Simulation summary

amorphous SiO₂ with 4.1 OH/nm², reaction O-H* + SiMe3Cl → O-SiMe3* + HCl (first ligand exchange), surface cell area 1.45 nm² by RPBE//r2SCAN+rVV10 (remark: not checked against measurements; one patch of a glass that a learned potential made; the reference surface relaxed to a lower form) → energy of adsorption before reaction, with negative values for bound states 0.15 eV, reaction energy from separated reactants to separated products 0.20 eV, overall reaction energy at the best site found, separated reactants to separated products 0.27 eV, ΔE_rxn from the separated reactants to the adsorbed products, prior to desorption 0.33 eV, desorption energy of the gas-phase product -0.13 eV
clean Si(001)-2×1, reaction SiH2Cl2(g) → SiHCl2* + H* (dissociative adsorption) at neighbouring atoms of two dimers in one row (bare Si and bare Si), 2.36 nm² cell by HSE06-D3(BJ)//r2SCAN+rVV10 (remark: not checked against measurements) → energy of adsorption before reaction, with negative values for bound states -0.58 eV
otherwise H-passivated Ge(001)-2×1 surface, reaction SiHCl3(g) → SiHCl2* + Cl* (dissociative adsorption) at the two atoms of one dimer (bare Ge and bare Ge), surface cell area 2.56 nm² by HSE06-D3(BJ)//r2SCAN+rVV10 with a ωB97M-V cluster correction (remark: not checked against measurements) → energy of adsorption before reaction, with negative values for bound states -0.51 eV, E(product) − E(separated reactants) -1.77 eV
unterminated amorphous InGaZnO₄, reaction H2 → H* + H* (dissociative adsorption), 1.16 nm² surface cell by RPBE//r2SCAN+rVV10 (remark: not checked against measurements; one patch of a glass that a learned potential made) → energy change on reactant adsorption (adsorbed minus separated) 0.01 eV, reaction energy (from the separated reactants to the product, at the best site found) -0.75 eV
4H-SiC(0001̄):H, reaction NH3(g) + H* → NH2* + H2(g) (exchange with a surface group; the two bonds swap partners) at a surface C atom, surface cell area 0.98 nm² by RPBE//r2SCAN+rVV10 (remark: not checked against measurements) → energy of adsorption before reaction, with negative values for bound states 0.06 eV, reaction energy from separated reactants to separated products 1.47 eV, ΔE_rxn from the separated reactants to the adsorbed products, prior to desorption 1.48 eV, desorption energy of the gas-phase product -0.02 eV
strained Si₀.₅Ge₀.₅(001)-(2×1):H, lattice-matched in plane to Si (strain −2.0%), reaction Ge2H6(g) + H* → GeH3* + GeH4(g) (exchange with a surface group; the molecule's Ge atom gives one of its own H atoms to the leaving group, and takes the surface's) at a surface Si atom, surface cell area 2.36 nm² by RPBE//r2SCAN+rVV10 (remark: not checked against measurements; one random arrangement of the alloy) → energy of adsorption before reaction, with negative values for bound states 0.38 eV, reaction energy from separated reactants to separated products 0.03 eV, ΔE_rxn from the separated reactants to the adsorbed products, prior to desorption 0.15 eV, desorption energy of the gas-phase product -0.12 eV
bare Si(001)-2×1 surface, reaction Si2H6(g) → Si2H5* + H* (dissociative adsorption; Si2H5 goes to the P atom and H to the Si atom) at the two atoms of one dimer (bare Si and bare P), surface cell area 2.36 nm² by rev-vdW-DF2//r2SCAN+rVV10 (remark: not checked against measurements) → energy of adsorption before reaction, with negative values for bound states -0.54 eV, E(product) − E(separated reactants) -1.55 eV
pristine (110) facet of rutile-phase SnO₂, etch step CH3Cl(g) → CH3 (on 1 O) + Cl (on 1 Sn) (CH3Cl breaking its C-Cl bond), 1.29 nm² supercell by HSE06-D3(BJ)//r2SCAN+rVV10 (remark: not checked against measurements; sensitive to the slab's thickness) → energy change on adsorption of the intact reactant (negative if bound) -0.98 eV, energy change on forming the product from the separated reactants -2.23 eV
clean (111) surface of palladium, etch step NF3(g) → F (on 3 Pd) + NF2 (on 1 Pd) (NF3 breaking its N-F bond), surface unit cell of 1.05 nm² by RPBE//r2SCAN+rVV10 (remark: not checked against measurements; its electronic state is in doubt) → energy of adsorption before the reaction step (negative if bound) 0.36 eV, energy of the product relative to the separated reactants -0.64 eV
TiN(111), with a full layer of NH in the places of the next N, reaction N-TiCl3* + NH3 → N-TiCl2(NH2)* + HCl (co-reactant's ligand exchange; following N-H* + TiCl4 → N-TiCl3* + HCl; the grafted Ti is bonded to one N and two NH of the surface), 0.93 nm² cell by r2SCAN+rVV10 (remark: not checked against measurements) → energy of adsorption before reaction, with negative values for bound states -0.67 eV, reaction energy from separated reactants to separated products 1.11 eV, overall reaction energy at the best site found, separated reactants to separated products 0.97 eV, ΔE_rxn from the separated reactants to the adsorbed products, prior to desorption 0.83 eV, desorption energy of the gas-phase product 0.28 eV
fluorinated β-Ga2O3(010), with 11.6 F per nm², ligand transfer F* + TiCl4 → Cl* + TiFCl3, which hands Cl to a top Ga atom (originally bonded to 3 F and 2 O), 1.37 nm² cell by r2SCAN+rVV10 (remark: not checked against measurements; the surface is metastable, as it has a lower form) → energy of adsorption before the reaction step (negative if bound) -1.50 eV, reaction energy from the separated reactants to the separated products -0.60 eV, ΔE_rxn (separated reactants → adsorbed products, before desorption) -1.92 eV, desorption energy of the volatile product 1.33 eV
fluorinated monoclinic HfO2(-111), with 18.3 F per nm², etch step *HfF4 + HCl(g) → *HfF4-Cl + H (on 1 O) (HCl splitting its H-Cl bond), at a site where one Hf atom starts bonded to O at 1.96, O at 1.98, O at 2.22, F at 2.01, F at 2.05, F at 2.14, F at 2.34 Å, 1.31 nm² cell by rev-vdW-DF2//r2SCAN+rVV10 (remark: not checked against measurements; the surface is metastable, as it has a lower form) → energy of adsorption before the reaction step (negative if bound) -0.28 eV, energy of the product relative to the separated reactants 0.90 eV
clean GaN (101̄0) facet, reaction In(CH3)3(g) → In(CH3)2* + CH3* (dissociative adsorption; In(CH3)2 goes to the N atom and CH3 to the Ga atom) at two bonded surface atoms (bare Ga and bare N), surface cell area 1.32 nm² by rev-vdW-DF2//r2SCAN+rVV10 (remark: not checked against measurements) → energy of adsorption before reaction, with negative values for bound states -1.48 eV, E(product) − E(separated reactants) -2.36 eV
bare α-Al2O3(0001), etch step CH2F2(g) → CH2F (on 1 O) + F (on 1 Al) (CH2F2 breaking its C-F bond), 1.37 nm² cell by HSE06-D3(BJ)//r2SCAN+rVV10 (remark: not checked against measurements) → energy change on adsorption of the intact reactant (negative if bound) -0.85 eV, energy change on forming the product from the separated reactants -2.02 eV
(100) crystal plane of beta-phase ZrF₄, as a surface, ligand transfer F* + BCl3 → Cl* + BFCl2, which hands Cl to a top Zr atom (originally bonded to 6 F; already with 2 Cl in place of as many F), surface unit cell of 1.54 nm² by HSE06-D3(BJ)//r2SCAN+rVV10 (remark: not checked against measurements) → energy of adsorption before the reaction step (negative if bound) -0.48 eV, ΔE_rxn (separated reactants → adsorbed products, before desorption) 0.33 eV
(0001) face of beta-Si₃N₄ carrying 6.0 NH₂ and 6.0 NH groups per square nanometer, etch step (*N)2(*NH)SiF + PF5(g) → (*N)2SiF2···*NH(PF4) (PF5 adding across the Si-N back bond (to *NH)), 1.50 nm² supercell by RPBE//r2SCAN+rVV10 (remark: not checked against measurements) → energy change on adsorption of the intact reactant (negative if bound) 0.25 eV